{"compound": "amorphous SiO₂ surface bearing 4.1 OH groups per nm²", "system": "reaction [C2H2N3]* + MoO2Cl2 → Cl* + [C2H2N3]MoO2Cl at a full inhibitor layer of 1,2,4-triazole (bound by triazole + OH* → C2H2N3* + H2O; 3.4 per nm²), in-plane cell area 1.45 nm², pressure of the gas 10 Pa", "method": "transition-state theory on r2SCAN+rVV10", "remark": "not checked against measurements; from a constrained structure, not a true saddle; one patch of a glass that a learned potential made; the slab has a lower form; with estimated vibrations", "log10(net TOF / s⁻¹) at 250 °C, without competing reactions": -8.3, "log10(net TOF / s⁻¹) at 400 °C, without competing reactions": -6.5, "log10(net TOF / s⁻¹) at 550 °C, without competing reactions": -5.3}
{"compound": "a-Si₃N₄ with 4.3 NH₂/nm² and 4.3 NH/nm²", "system": "reaction N-H* + MoO2Cl2 → N-MoO2Cl* + HCl at a full inhibitor layer of butylamine (bound by BuNH2 → C4H11N*; 1.7 per nm²), in-plane cell area 1.16 nm², pressure of the gas 10 Pa", "method": "transition-state theory on optB88-vdW//r2SCAN+rVV10", "remark": "not checked against measurements; an unconfirmed saddle; its edge-sharing tetrahedra may be unusually reactive; one patch of a glass that a learned potential made; the separated products may be too high; the slab has a lower form; with estimated vibrations", "log10(net TOF / s⁻¹) at 250 °C, without competing reactions": 1.1, "log10(net TOF / s⁻¹) at 400 °C, without competing reactions": 3.8, "log10(net TOF / s⁻¹) at 550 °C, without competing reactions": 3.8}